Simulation summary

* ScInN2 (P2/m): revM06 calculated band gap 4.5 eV
* potassium hexafluoroarsenate (R-3): DD-r²SCANH+SOC calculated band gap 12.6 eV
* In₄Al₂As₃Sb₃ (P3m1): HISS calculated band gap 0.5 eV
* CdSbO₂F (P2₁/m), +1% biaxial strain in (100), no Poisson relaxation: RS-DDH calculated band gap 3.9 eV